bare ruthenium (0001) substrate compared with a beta-Si3N4 (0001) substrate exposing 6.0 OH and 6.0 NH sites per nm², initial uptake of bis(ethylcyclopentadienyl)ruthenium after the inhibitor 3-hexyne (100 Pa; a layer with a one-molecule gap in each cell wherever it stays), precursor supplied at 10 Pa
functional: transition-state theory on optB88-vdW//r2SCAN+rVV10 (no better than guessing on published processes)
remark: r2SCAN+rVV10 missed its lab check on sticking probabilities; first steps on ideal surfaces, not a film's selectivity; the slab has a lower form; this approach missed its lab check on selectivity; uptake on Ru(0001) is rough
log10 of the uptake rate on Ru(0001) over that on hydroxylated Si3N4 (150 °C): 13.5
log10 of the uptake rate on Ru(0001) over that on hydroxylated Si3N4 (250 °C): 9.6
log10 of the uptake rate on Ru(0001) over that on hydroxylated Si3N4 (350 °C): 7.0